First-principles data

formula; system; method; remark; result
gaseous N2H; name: diazenyl radical; PBE0-D3(BJ)//ωB97X-D3(BJ); the neutral has a lower form; IP_ad 8.48 eV
gaseous AlCl2(NEt2); name: dichloro(diethylamido)aluminium; ωB97M-V//ωB97X-D3(BJ); not checked against measurements; "IP_ad 8.07 eV; adiabatic electron affinity (AEA) 0.59 eV; first VDE of the corresponding monoanion 1.71 eV"
gaseous C3F6; name: hexafluoropropene; r2SCAN-D4//ωB97X-D3(BJ); -; IP_ad 10.08 eV
gaseous RuMeF2; name: difluoro(methyl)ruthenium; PBE0-D3(BJ)//ωB97X-D3(BJ); "not checked against measurements; a ground state's spin is unsure"; IP_ad 9.55 eV
gaseous CClBr3; name: tribromochloromethane; PBE0-D3(BJ)//ωB97X-D3(BJ); "not checked against measurements; the ion is at best metastable"; AIE (cation rearranges) 9.92 eV
gaseous Ti(CF3)(OMe)2; name: dimethoxo(trifluoromethyl)titanium; ωB97M-V//ωB97X-D3(BJ); not checked against measurements; AIE (cation rearranges) 6.16 eV
gaseous ScH; name: scandium monohydride; CCSD(T)//ωB97X-D3(BJ); "not checked against measurements; a ground state's spin is unsure"; "IP_ad 6.46 eV; vertical electron affinity 0.57 eV; adiabatic electron affinity (AEA) 0.69 eV"
gaseous Hf(CH2Ph)Cl2; name: (benzyl)dichlorohafnium; ωB97M-V//ωB97X-D3(BJ); not checked against measurements; AIE (cation rearranges) 5.60 eV
gaseous ScF2; name: scandium difluoride; B2GP-PLYP-D3(BJ)//ωB97X-D3(BJ); this method's mean absolute error is over its lab check's limit; IP_ad 7.05 eV
gaseous ZrCl2; name: zirconium dichloride; CCSD(T)//ωB97X-D3(BJ); not checked against measurements; "IP_ad 7.26 eV; vertical electron affinity 1.46 eV; adiabatic electron affinity (AEA) 1.58 eV; first VDE of the corresponding monoanion 1.62 eV"
gaseous SeH(CF3); name: hydrido(trifluoromethyl)selenium; CCSD(T)//ωB97X-D3(BJ); not checked against measurements; "IP_ad 10.03 eV; adiabatic electron affinity (AEA) 0.15 eV; first VDE of the corresponding monoanion 1.88 eV"
gaseous CuCl(NH2); name: amidochlorocopper; CCSD(T)//ωB97X-D3(BJ); not checked against measurements; "AIE (cation rearranges) 9.05 eV; vertical electron affinity 2.79 eV; adiabatic electron affinity (AEA) 2.87 eV; first VDE of the corresponding monoanion 3.36 eV"
gaseous SnCl4(PH3); name: tetrachloro(phosphine)tin; ωB97M-V//ωB97X-D3(BJ); "not checked against measurements; DFT may falsely share the charge between the ion's pieces"; adiabatic IP (cation fragments into a weakly bound complex) 9.22 eV
gaseous AsI3; name: arsenic triiodide; ωB97M-V//ωB97X-D3(BJ); not checked against measurements; "IP_ad 8.96 eV; adiabatic electron affinity (AEA) 2.24 eV"
gaseous C2H5; name: ethyl radical; r2SCAN-D4//ωB97X-D3(BJ); -; IP_ad 8.29 eV
gaseous YBr(NH2); name: amidobromoyttrium; ωB97M-V//ωB97X-D3(BJ); not checked against measurements; IP_ad 5.96 eV